First-principles data

Al2H3F3 in R32 (temperature: 300) was studied in Boltzmann equation in r2SCAN, where its lattice thermal conductivity (κxx + κyy + κzz)/3 at 300 K in r2SCAN equals 18.8 W/m-K, its lattice thermal conductivity along the least conductive direction at 300 K (BTE, r2SCAN) equals 16.32 W/m-K, its κph anisotropy ratio (max/min, 300 K, r2SCAN-BTE) equals 1.45, its mean relative phonon linewidth at 300 K (BTE, r2SCAN) equals 0.97 % and its wave-like tunneling fraction of the lattice thermal conductivity at 300 K from the Boltzmann transport equation with r2SCAN equals 0.87 %. Within Meep, on r2SCAN with the gap of HSE06, NaSrCaGeN3 in C2/m is found to have a WGP ER (λ = 193 nm) of 60.8 dB and a TM transmittance of the wire-grid polarizer at 193 nm of 28 %.